Calculated properties

scandium zirconium nitride ScZr₅N₄ (C2/m, no. 12)
functional: DFT-PBEsol
formation energy per atom: -1.59 eV/atom

KBaPS₄ (Pnma, no. 62)
functional: DFT-HSE06
calculated energy band gap: 3.30 eV

Ba₃In₂O₅F₂ (I4/mmm, no. 139)
functional: DFT-r2SCAN
bulk elastic modulus: 97 GPa

Sr3BiBr3 (I4132)
functional: r2SCAN+rVV10
bulk elastic modulus: 19 GPa

MgPdAl (Imma), (121) surface
functional: DFT-r2SCAN
vacuum work function: 4.18 eV

calcium magnesium oxide Ca₄MgO₅ (I4, no. 79)
functional: G0W0 from r2SCAN
calculated direct–fundamental quasiparticle gap difference (G₀W₀, electron–hole interaction neglected): 0.00 eV

CuGaOS (P2₁/c, no. 14)
functional: DFT-HSE06
calculated energy band gap: 1.34 eV

barium vanadium oxide BaV₄O₉ (P2/c, no. 13)
functional: r2SCAN+U
surface oxygen vacancy formation energy: 3.70 eV